First-principles data

Ba5SSe4 (Immm), (100) surface, 6.9 Å film by r2SCAN meta-GGA => theoretical band gap 1.47 eV
IN3Rb2 (P4/mbm) by HISS => theoretical band gap 5.53 eV
CaWO4 (P2/c), (010) surface, 11.5 Å film by r2SCAN meta-GGA => theoretical band gap 4.16 eV
Fe-Pt-Ni compound Fe3Pt4Ni2 (C2/m), (001) slab, slab thickness = 7.6 Å by r2SCAN+rVV10 => theoretical band gap 0.00 eV